Calculated properties

Ba3Ca2Si2N6 (space group C2/c) by r2SCAN + spin-orbit coupling -> undoped conductivity over relaxation time (900 K) 2.8e-05 ×10¹⁸ per Ω m s
Bi<sub>2</sub>SrBaO<sub>6</sub> (space group P2<sub>1</sub>, monoclinic) by r2SCAN + spin-orbit coupling (remark: The undoped crystal's own electrons and holes change the coefficient by 10 μV/K or more up to 10¹⁸ per cm³ at 600 K and up to 10¹⁹ at 900 K, and the second set's often at heavier doping and lower temperature too. Those values, of which some even have their sign reversed, hang on the gap, and on giving electrons and holes the same relaxation time. r2SCAN usually makes a gap too narrow. HSE06 gives these bands a gap of 1.01 eV) -> undoped conductivity over relaxation time (300 K) 3.6e-05 ×10¹⁸ per Ω m s
Sn4GeTe4Se (space group R3m) by r2SCAN + spin-orbit coupling (remark: The undoped crystal's own electrons and holes change the coefficient by 10 μV/K or more up to 10¹⁸ per cm³ at 300 K, up to 10¹⁹ at 600 K and up to 10²⁰ at 900 K, and the second set's often at heavier doping and lower temperature too. Those values, of which some even have their sign reversed, hang on the gap, and on giving electrons and holes the same relaxation time. r2SCAN usually makes a gap too narrow. HSE06 gives these bands a gap of 0.17 eV) -> undoped conductivity over relaxation time (c, 300 K) 0.18 ×10¹⁸ per Ω m s, undoped conductivity over relaxation time (c, 600 K) 1.1 ×10¹⁸ per Ω m s, undoped conductivity over relaxation time (c, 900 K) 3.5 ×10¹⁸ per Ω m s
BaPdSe<sub>2</sub>O<sub>6</sub> (space group C2/c, monoclinic) by r2SCAN + spin-orbit coupling -> undoped conductivity over relaxation time (best conducting, 900 K) 0.00012 ×10¹⁸ per Ω m s, undoped conductivity over relaxation time (second, 900 K) 5.1e-05 ×10¹⁸ per Ω m s